DFT results

## CuCo2Ti3 (P4/mmm), sheared by +2.25% between the [001] and [100] axes
rMS-RPBEl results
N(E) within ~0.2 eV of EF: 1.182 states/eV per atom

## Zn6HgCdTe8 (Cm), -1.5% axial strain in the [010] direction
Stillinger-Weber (force field) results
strain-induced change in total energy: 1.155 meV atom⁻¹
tension-positive uniaxial stress: -0.801 GPa